Calculated properties

According to PET-OMat-S (machine-learned potential), InGa2Al2Sb5 in Cm has a bulk elastic modulus of 43 GPa.